Calculations on the (010) surface of La3In2Ga2 in C2/m (8.3 Å film) with HSE yield an average DOS within approximately ±0.2 eV of the Fermi level of 0.657 states/eV per atom.